Computed values

Formula & Case & Theory & Remark & Quadrupole coupling C_Q of ⁷¹Ga [MHz] \\
\hline
amorphous In-Ga-Zn-O (In:Ga:Zn = 1:2:1) & Ga atom (bonded to 5 O at 1.83 to 2.14 Å), quenched, defect-free, sample ID 4 & r2SCAN with semicore states & such values missed their lab check; a learned potential made the glass & -27.6 \\